Simulation summary

Ba-Cu-Zn compound BaCuZn2 (Cmcm) | r²SCAN | energy of formation -0.19 eV per atom